transition-state theory on optB88-vdW//r²SCAN+rVV10 gives the reaction Mo-[C3H7Si]* + MoCl5 → Mo-MoCl4* + [C3H7Si]Cl at a full inhibitor layer of trichloro(propyl)silane (bound by Si(nPr)Cl3 → SiC3H7* + 3 Cl*; 2.0 per nm²) on clean Mo(110) (1.54 nm² cell, gas at 10 Pa) (remark: not checked against measurements; a higher saddle may lie on the way; from a constrained structure, not a true saddle; other bonds change too; with estimated vibrations) a decadic logarithm of the reverse reaction rate constant, k in s⁻¹, at 400 °C of 3.8. transition-state theory on optB88-vdW//r²SCAN+rVV10 predicts that the reaction MoF6 → MoF6* (between the inhibitors) at a full inhibitor layer of butanethiol (bound by BuSH → C4H9S* + ½ H2; 5.6 per nm²), less one molecule per cell, on bare TiN(100) (1.78 nm² cell, gas at 10 Pa) (remark: not checked against measurements; from a constrained structure, not a true saddle; the inhibitors move aside, over an unknown barrier; the reference layer relaxed to a lower form; the top may be a constrained point on the way into the layer; with estimated vibrations) has a decadic logarithm of the reverse reaction rate constant, k in s⁻¹, at 400 °C of -1.4 and a log10 of the reactive sticking probability at 400 °C of 0.0. transition-state theory on r²SCAN+rVV10 predicts that the reaction RuO4 → RuO3* + O* at a full inhibitor layer of 1,2,4-triazole (bound by triazole → C2H3N3*; 3.8 per nm²), less one molecule per cell, on clean Ru(0001) (1.57 nm² cell, gas at 10 Pa) (remark: not checked against measurements; from a constrained structure, not a true saddle; with estimated vibrations) has a decadic logarithm of the reverse reaction rate constant, k in s⁻¹, at 250 °C of 8.8 and a log10 of the reactive sticking probability at 250 °C of 0.0. transition-state theory on rev-vdW-DF2//r²SCAN+rVV10 gives the reaction RuO4 → RuO4* (between the inhibitors) at a full inhibitor layer of butanoic acid (bound by nPrCOOH → C4H7O2* + ½ H2; 6.1 per nm²), less one molecule per cell, on bare Cu(111) (1.48 nm² cell, gas at 10 Pa) (remark: not checked against measurements; from a constrained structure, not a true saddle; the inhibitors move aside, over an unknown barrier; the top may be a constrained point on the way into the layer; with estimated vibrations) a decadic logarithm of the reverse reaction rate constant, k in s⁻¹, at 250 °C of -3.9 and a log10 of the reactive sticking probability at 250 °C of -1.5. transition-state theory on optB88-vdW//r²SCAN+rVV10 gives the reaction HfCp(NMe2)3 → C11H22HfN3* + H* (by C-H scission; HfCp(NMe2)3 = (cyclopentadienyl)tris(dimethylamido)hafnium) at a full inhibitor layer of benzaldehyde (bound by benzaldehyde → C7H5O* + ½ H2; 2.0 per nm²) on clean W(110) (1.48 nm² cell, gas at 10 Pa) (remark: not checked against measurements; a product has no bond to the surface, and might desorb; an unconfirmed saddle; with estimated vibrations) a decadic logarithm of the reverse reaction rate constant, k in s⁻¹, at 250 °C of 6.1. transition-state theory on rev-vdW-DF2//r²SCAN+rVV10 predicts that the reaction N-H* + MoO2(acac)2 → N-MoO2(acac)* + Hacac (MoO2(acac)2 = bis(acetylacetonato)dioxomolybdenum) at a full inhibitor layer of acetylacetone (enol) (bound by Hacac + NH2* → C5H7O2* + NH3; 3.4 per nm²), less one molecule per cell, on amorphous Si3N4 with 4.3 NH2 and 4.3 NH per nm² (1.16 nm² cell, gas at 10 Pa) (remark: not checked against measurements; its edge-sharing tetrahedra may be unusually reactive; one patch of a glass that a learned potential made; the slab has a lower form; with estimated vibrations) has a decadic logarithm of the reverse reaction rate constant, k in s⁻¹, at 250 °C of 4.1 and a log10 of the reactive sticking probability at 250 °C of -18.6. transition-state theory on r²SCAN+rVV10 predicts that the reaction O-H* + GeH4 → O-GeH3* + H2 on amorphous SiO2 with 4.1 OH per nm² (1.45 nm² cell, gas at 10 Pa) (remark: this method missed its lab check on sticking probabilities; one patch of a glass that a learned potential made; the slab has a lower form) has a decadic logarithm of the reverse reaction rate constant, k in s⁻¹, at 250 °C of -5.9 and a log10 of the reactive sticking probability at 250 °C of -16.9. transition-state theory on rev-vdW-DF2//r²SCAN+rVV10 predicts that the reaction [C6H5S]* + HfCl4 → Cl* + [C6H5S]HfCl3 at a full inhibitor layer of benzenethiol (bound by PhSH + OH* → C6H5S* + H2O; 4.2 per nm²), less one molecule per cell, on a-HfO₂ slab with 6.7 surface OH per nm² (1.19 nm² cell, gas at 10 Pa) (remark: not checked against measurements; from a constrained structure, not a true saddle; in the adsorbed product the ligand only bridges to the surface; one patch of a glass that a learned potential made; the products lie above the transition state; with estimated vibrations) has a decadic logarithm of the reverse reaction rate constant, k in s⁻¹, at 250 °C of 10.9. transition-state theory on optB88-vdW//r²SCAN+rVV10 predicts that the reaction O-H* + AsH3 → O-AsH2* + H2 on a-Al₂O₃ slab with 7.2 surface OH per nm² (1.11 nm² cell, gas at 10 Pa) (remark: r2SCAN+rVV10 missed its lab check on sticking probabilities; a lower path may exist; a product has no bond to the surface, and might desorb; includes a surface proton's move; one patch of a glass that a learned potential made; the slab has a lower form) has a decadic logarithm of the reverse reaction rate constant, k in s⁻¹, at 250 °C of -1.0.